Simulation summary

The band of the symmetric C-H stretch of CH3 bonded to Si (3 modes per cell) at the reacting site before the step O-SiMe3* + [AlMe2(OiPr)]2 → O-Al2Me3(OiPr)2* + SiMe4 (earlier: SiMe3(NMe2) binds at O-H and loses NMe2 as HNMe2) on SiO2(101) (α-cristobalite, 4.9 single silanols/nm²) (1.6 nm² cell) was studied in GGA-PBEsol (remark: not checked against measurements; rough, from few k-points), where its total in-plane IR intensity per cell (both components added) equals 6.9 km/mol.

Within GGA-PBEsol, the band of the scissor of NH2 bonded to Hf (2 modes per cell) at the reacting site after the step N-Hf(NH2)(NMe2)2* + NH3 → N-Hf(NH2)2(NMe2)* + HNMe2 (earlier: Hf(NMe2)4 binds at N-H and loses NMe2 as HNMe2, then NH3 replaces the grafted group's NMe2 with NH2, releasing HNMe2) on β-Si3N4(0001) with 6.0 NH2 and 6.0 NH per nm² (1.5 nm² cell) (remark: not checked against measurements; another conformer than in r2SCAN+rVV10; the product may have lower forms; rough, from few k-points) is found to have a total in-plane IR intensity per cell (both components added) of 47 km/mol.